transition-state theory on r2SCAN+rVV10 gives the reaction Si2H6(g) → Si2H5* + H* (dissociative adsorption) at the two atoms of one dimer (bare Si and bare Si) on clean Si(001)-(2×1) with one top-layer As neighbour that is not bonded to the reaction site, at the nearest like site (2.36 nm² supercell) (remark: this method missed its lab check on barriers) a log₁₀ of the first-order rate constant for reaction from the adsorbed state, in s⁻¹, at 800 °C of 10.8 and a log₁₀ of the first-order rate constant for reaction from the adsorbed state, in s⁻¹, at 1000 °C of 10.9.